Computed values

SrLaPd4In2 (P-6m2) by r2SCAN → ⟨q<sub>Bader</sub>⟩(Sr) 1.39 e, ⟨q<sub>Bader</sub>⟩(La) 1.56 e, ⟨q<sub>Bader</sub>⟩(Pd) -0.87 e, ⟨q<sub>Bader</sub>⟩(In) 0.26 e